Simulation summary

When C<sub>3</sub>H<sub>5</sub>NO<sub>3</sub> [P2<sub>1</sub>/c] is calculated with HSE, the theoretical least direct gap is 6.34 eV and the theoretical band gap with spin-orbit coupling is 6.31 eV.
We ran HSE on Rb2KEuF6 [P21/c] and found that its theoretical least direct gap is 5.31 eV.
When AuOSeY [P2<sub>1</sub>] is calculated with HSE, the theoretical least direct gap is 2.76 eV, the theoretical band gap with spin-orbit coupling is 2.60 eV and the theoretical least direct gap with spin-orbit coupling is 2.68 eV.
We ran HSE on Ce2Hf2O5Se2 [I4/mmm] and found that its theoretical least direct gap is 2.32 eV.
When C<sub>6</sub>H<sub>6</sub>Cl<sub>2</sub>CuN<sub>4</sub> [P2<sub>1</sub>] is calculated with r2SCAN+rVV10, the theoretical least direct gap is 1.47 eV.
When BS [R3m] is calculated with HSE, the theoretical least direct gap is 4.24 eV and the theoretical band gap with spin-orbit coupling is 2.94 eV. Experiment gives BS (rhombohedral (r-BS), R-3m) an optical gap of 3.1 eV (powder, absorption onset at 400 nm, p-type, UV-vis absorption).
When Ag<sub>3</sub>Br<sub>2</sub>I [Imm2] is calculated with HSE, the theoretical least direct gap is 2.37 eV, the theoretical band gap with spin-orbit coupling is 2.21 eV and the theoretical least direct gap with spin-orbit coupling is 2.21 eV.
When B<sub>2</sub>Eu<sub>2</sub>O<sub>6</sub>Zn [C2/m] is calculated with HSE, the theoretical least direct gap is 2.44 eV.